Calculated properties

Cu at the Σ9 (221)[1-10] symmetric tilt grain boundary in fcc Al, 1.04 solute atoms per nm²; DFT (PBEsol) (remark: the same calculation in r2SCAN missed its lab check); strongest-binding-site segregation energy, relative to the most stable site in bulk Al (negative if bound): -0.40 eV